Computed values

Calculations on H interstitial in an amorphous Ga-Sn mixed oxide (Ga:Sn = 1:1 by moles of metal) with HISS (remark: a learned potential made the glass; not checked against measurements; some of its traps are shallow in r2SCAN, and may ionise in a larger cell) yield a standard deviation over sites of the transition level (+1/-1) of 0.17 eV and a standard deviation over sites of the transition level (+1/-1, after any downhill hop at each charge) of 0.19 eV.